DFT results

[DFT (r2SCAN)] a-In–Ga–Zn–O with cation ratio In:Ga:Zn = 3:1:1, In atom (bonded to 6 O; to 5 O without the defect; 3.62 Å from the defect) at interstitial H (charge -1; as a hydroxyl; nearest metals Zn at 2.5 Å, In at 2.6 Å, In at 2.6 Å, Ga at 2.6 Å and In at 2.9 Å) (remark: not checked against measurements; a learned potential made the glass; metals trap two of the electrons, and in HSE06 such forms are almost never as stable as charge +1; includes a lasting rearrangement of the glass; without the cell's charged background, about 0.2 eV higher per unit of positive charge; with the core hole its sign may differ): initial-state ΔBE(In 1s) vs. the In mean in the defect-free film = 0.48 eV, initial-state indium 1s core-electron binding energy minus that of the same atom without the defect = 0.02 eV
[DFT (r2SCAN)] amorphous In-Zn oxide (In:Zn = 5:1), In atom (bonded to 6 O; 2.57 Å from the defect) at interstitial H (charge -1; as a hydroxyl; nearest metals Zn at 2.2 Å, In at 2.3 Å, In at 2.6 Å, In at 2.8 Å and In at 3.4 Å) (remark: not checked against measurements; a learned potential made the glass; it may ionize in a larger cell; metals trap two of the electrons, and in HSE06 such forms are almost never as stable as charge +1; without the cell's charged background, about 0.2 eV higher per unit of positive charge; with the core hole its sign may differ): initial-state ΔBE(In 1s) vs. the In mean in the defect-free film = -0.65 eV, initial-state indium 1s core-electron binding energy minus that of the same atom without the defect = -0.07 eV
[DFT (r2SCAN)] a-In–Ga–Zn–O with cation ratio In:Ga:Zn = 4:1:1, In atom (bonded to 5 O; 3.14 Å from the defect) at an O vacancy (charge +2; the missing O was bonded to 3 In; nearest metals In at 2.3 Å, In at 2.5 Å, In at 2.8 Å, In at 3.0 Å and In at 3.1 Å) (remark: not checked against measurements; a learned potential made the glass; without the cell's charged background, about 0.2 eV higher per unit of positive charge; with the core hole its sign may differ): initial-state ΔBE(In 1s) vs. the In mean in the defect-free film = 0.10 eV, initial-state indium 1s core-electron binding energy minus that of the same atom without the defect = 0.29 eV
[DFT (r2SCAN)] a-In–Ga–Zn–O with cation ratio In:Ga:Zn = 10:1:1, In atom (bonded to 4 O; to 5 O without the defect; 3.34 Å from the defect) at an O vacancy (charge +2; the missing O was bonded to 2 In and 1 Zn; nearest metals In at 2.4 Å, Zn at 2.5 Å, In at 2.6 Å, In at 3.3 Å and In at 3.6 Å) (remark: not checked against measurements; a learned potential made the glass; the structure isn't a minimum in HSE06; includes a lasting rearrangement of the glass; without the cell's charged background, about 0.2 eV higher per unit of positive charge; with the core hole its sign may differ): initial-state ΔBE(In 1s) vs. the In mean in the defect-free film = 0.54 eV, initial-state indium 1s core-electron binding energy minus that of the same atom without the defect = -0.12 eV
[DFT (r2SCAN)] a-In–Ga–Zn–O with cation ratio In:Ga:Zn = 5:1:6, In atom (bonded to 6 O; 2.70 Å from the defect) at an O vacancy holding two H (charge +2; as one H on metal and a hydroxyl; the missing O was bonded to 4 Zn; nearest metals Zn at 1.9 Å, Zn at 1.9 Å, Zn at 2.0 Å, Zn at 2.0 Å and Ga at 3.6 Å) (remark: not checked against measurements; a learned potential made the glass; without the cell's charged background, about 0.2 eV higher per unit of positive charge; with the core hole its sign may differ): initial-state ΔBE(In 1s) vs. the In mean in the defect-free film = 0.51 eV, initial-state indium 1s core-electron binding energy minus that of the same atom without the defect = 0.17 eV
[DFT (r2SCAN)] a-In-Ga-O (cation ratio In:Ga = 1:2), In atom (bonded to 6 O; 3.59 Å from the defect) at interstitial H (charge -1; as a hydroxyl; nearest metals Ga at 2.4 Å, In at 2.6 Å, Ga at 2.7 Å, Ga at 2.8 Å and Ga at 3.1 Å) (remark: not checked against measurements; a learned potential made the glass; metals trap two of the electrons, and in HSE06 such forms are almost never as stable as charge +1; includes a lasting rearrangement of the glass; without the cell's charged background, about 0.2 eV higher per unit of positive charge; with the core hole its sign may differ): initial-state ΔBE(In 1s) vs. the In mean in the defect-free film = -0.46 eV, initial-state indium 1s core-electron binding energy minus that of the same atom without the defect = 0.04 eV
[DFT (r2SCAN)] a-In-Zn-O (cation ratio In:Zn = 1:1), In atom (bonded to 5 O and 1 H; to 5 O without the defect; 1.93 Å from the defect) at an O vacancy holding two H (charge 0; as two H on metals; the missing O was bonded to 3 In; nearest metals In at 1.9 Å, In at 2.3 Å, In at 2.4 Å, Zn at 3.2 Å and Zn at 3.3 Å) (remark: not checked against measurements; a learned potential made the glass; includes a lasting rearrangement of the glass; with the core hole its sign may differ): initial-state ΔBE(In 1s) vs. the In mean in the defect-free film = 0.07 eV, initial-state indium 1s core-electron binding energy minus that of the same atom without the defect = -0.28 eV